Formula  Symmetry  Functional  Result
HfAu₂  I4/mmm, no. 139  r2SCAN meta-GGA  single-axis rms displacement u_rms (Hf, 0 K) 0.031 Å; single-axis rms displacement u_rms (Au, 0 K) 0.033 Å
AlSiTe₃  P-31m, no. 162  r2SCAN+rVV10  single-axis rms displacement u_rms (Al, 0 K) 0.059 Å; single-axis rms displacement u_rms (Si, 0 K) 0.051 Å; single-axis rms displacement u_rms (Te, 0 K) 0.040 Å
Hf6Pd7Al16  Fm-3m  r2SCAN meta-GGA  single-axis rms displacement u_rms (Hf, 0 K) 0.031 Å; single-axis rms displacement u_rms (Pd, 0 K) 0.036 Å; single-axis rms displacement u_rms (Al, 0 K) 0.049 Å
SmOBr  P4/nmm, no. 129  r2SCAN+rVV10  single-axis rms displacement u_rms (Sm, 0 K) 0.033 Å; single-axis rms displacement u_rms (O, 0 K) 0.053 Å; single-axis rms displacement u_rms (Br, 0 K) 0.047 Å
SbOF₃  P-1, no. 2  r2SCAN+rVV10  single-axis rms displacement u_rms (Sb, 0 K) 0.037 Å; single-axis rms displacement u_rms (O, 0 K) 0.062 Å; single-axis rms displacement u_rms (F, 0 K) 0.068 Å
CoP3  Im-3  r2SCAN meta-GGA  single-axis rms displacement u_rms (Co, 0 K) 0.033 Å; single-axis rms displacement u_rms (P, 0 K) 0.042 Å
SmB₃O₆  C2/c, no. 15  r2SCAN meta-GGA  single-axis rms displacement u_rms (Sm, 0 K) 0.031 Å; single-axis rms displacement u_rms (B, 0 K) 0.051 Å; single-axis rms displacement u_rms (O, 0 K) 0.056 Å
stannite Cu₂ZnSiTe₄  I-42m, no. 121  r2SCAN+rVV10  single-axis rms displacement u_rms (Cu, 0 K) 0.051 Å; single-axis rms displacement u_rms (Zn, 0 K) 0.050 Å; single-axis rms displacement u_rms (Si, 0 K) 0.050 Å; single-axis rms displacement u_rms (Te, 0 K) 0.039 Å
ZnMnCrS₄  Imma, no. 74  r2SCAN meta-GGA  single-axis rms displacement u_rms (Zn, 0 K) 0.046 Å; single-axis rms displacement u_rms (Mn, 0 K) 0.044 Å; single-axis rms displacement u_rms (Cr, 0 K) 0.042 Å; single-axis rms displacement u_rms (S, 0 K) 0.050 Å
LaOTeSe₂  P4/nmm, no. 129  r2SCAN meta-GGA  single-axis rms displacement u_rms (La, 0 K) 0.035 Å; single-axis rms displacement u_rms (O, 0 K) 0.058 Å; single-axis rms displacement u_rms (Te, 0 K) 0.039 Å; single-axis rms displacement u_rms (Se, 0 K) 0.047 Å
La₂OSeF₂  P6₃/m, no. 176  r2SCAN meta-GGA  single-axis rms displacement u_rms (La, 0 K) 0.033 Å; single-axis rms displacement u_rms (O, 0 K) 0.057 Å; single-axis rms displacement u_rms (Se, 0 K) 0.043 Å; single-axis rms displacement u_rms (F, 0 K) 0.062 Å
BeGeP₂  I-42d, no. 122  r2SCAN meta-GGA  single-axis rms displacement u_rms (Be, 0 K) 0.065 Å; single-axis rms displacement u_rms (Ge, 0 K) 0.038 Å; single-axis rms displacement u_rms (P, 0 K) 0.046 Å
Pb₂O₃  P2₁/c, no. 14  r2SCAN meta-GGA  single-axis rms displacement u_rms (Pb, 0 K) 0.033 Å; single-axis rms displacement u_rms (O, 0 K) 0.063 Å
ZrRhP  Pnma  r2SCAN meta-GGA  single-axis rms displacement u_rms (Zr, 0 K) 0.033 Å; single-axis rms displacement u_rms (Rh, 0 K) 0.034 Å; single-axis rms displacement u_rms (P, 0 K) 0.043 Å
Sr₂FeNbO₆  P2₁/c, no. 14  r2SCAN+U  single-axis rms displacement u_rms (Sr, 0 K) 0.042 Å; single-axis rms displacement u_rms (Fe, 0 K) 0.038 Å; single-axis rms displacement u_rms (Nb, 0 K) 0.031 Å; single-axis rms displacement u_rms (O, 0 K) 0.060 Å
BaSrGaGeN  P2₁/m, no. 11  r2SCAN+rVV10  single-axis rms displacement u_rms (Ba, 0 K) 0.039 Å; single-axis rms displacement u_rms (Sr, 0 K) 0.044 Å; single-axis rms displacement u_rms (Ga, 0 K) 0.043 Å; single-axis rms displacement u_rms (Ge, 0 K) 0.045 Å; single-axis rms displacement u_rms (N, 0 K) 0.066 Å
MgInGaS₄  I-4, no. 82  r2SCAN meta-GGA  single-axis rms displacement u_rms (Mg, 0 K) 0.060 Å; single-axis rms displacement u_rms (In, 0 K) 0.042 Å; single-axis rms displacement u_rms (Ga, 0 K) 0.044 Å; single-axis rms displacement u_rms (S, 0 K) 0.054 Å
BiMnO₃  C2/c, no. 15  r2SCAN+U  single-axis rms displacement u_rms (Bi, 0 K) 0.032 Å; single-axis rms displacement u_rms (Mn, 0 K) 0.038 Å; single-axis rms displacement u_rms (O, 0 K) 0.060 Å
Sr₂GeO₄  Pna2₁, no. 33  r2SCAN meta-GGA  single-axis rms displacement u_rms (Sr, 0 K) 0.041 Å; single-axis rms displacement u_rms (Ge, 0 K) 0.036 Å; single-axis rms displacement u_rms (O, 0 K) 0.062 Å
Bi₂Sn₄Se₇  C2/m, no. 12  r2SCAN+rVV10  single-axis rms displacement u_rms (Bi, 0 K) 0.039 Å; single-axis rms displacement u_rms (Sn, 0 K) 0.046 Å; single-axis rms displacement u_rms (Se, 0 K) 0.050 Å
Li₂CoW₂O₈  P-1, no. 2  r2SCAN+U  single-axis rms displacement u_rms (Li, 0 K) 0.086 Å; single-axis rms displacement u_rms (Co, 0 K) 0.041 Å; single-axis rms displacement u_rms (W, 0 K) 0.027 Å; single-axis rms displacement u_rms (O, 0 K) 0.055 Å
YC₂  C2/m, no. 12  r2SCAN meta-GGA  single-axis rms displacement u_rms (Y, 0 K) 0.036 Å; single-axis rms displacement u_rms (C, 0 K) 0.058 Å
LiRhS₂  P-3m1, no. 164  r2SCAN meta-GGA  single-axis rms displacement u_rms (Li, 0 K) 0.103 Å; single-axis rms displacement u_rms (Rh, 0 K) 0.033 Å; single-axis rms displacement u_rms (S, 0 K) 0.047 Å
BiTaO4  Pnna  r2SCAN meta-GGA  single-axis rms displacement u_rms (Bi, 0 K) 0.032 Å; single-axis rms displacement u_rms (Ta, 0 K) 0.027 Å; single-axis rms displacement u_rms (O, 0 K) 0.059 Å